First-principles data

crystal & space group & system & functional & remark & result & experiment \\
\hline
ZnIn2GeO6 & P-3m1 & on the lattice of ZnGa2GeO6 & BEEF-vdW & without LO-TO splitting & highest zone-center phonon frequency 683 cm-1 & - \\
A15 Mo$_{3}$Ge & Pm-3n & - & LDA & - & formation energy -0.22 eV/atom & formation enthalpy = -21 kJ/mol \\
Pt$_{2}$ZrHfS$_{8}$ & C2/m & - & r²SCAN & - & calculated band gap 0.80 eV & - \\
AlGa$_{2}$P$_{2}$N & Cm & - & LDA & - & longitudinal speed of sound in a polycrystal 6.978 km/s; transverse speed of sound in a polycrystal 3.886 km/s; elastic Debye temperature 504.8 K & - \\
MgTi2Rh & P4mm & at 6 GPa & LDA & - & volume 15.1 Å³/atom & - \\
InGaV2O8 & C2/m & - & PBEsol & - & volume 12.5 Å³/atom & - \\
Zn$_{4}$PdNi$_{3}$As$_{4}$ & P-43m & - & LAK & - & density of states within about 0.4 eV of the Fermi level 0.364 states/eV per atom & - \\
Rh$_{2}$Mn$_{2}$Ca$_{2}$As$_{3}$P & C2 & - & r2SCAN+rVV10 & - & calculated band gap 0.00 eV & - \\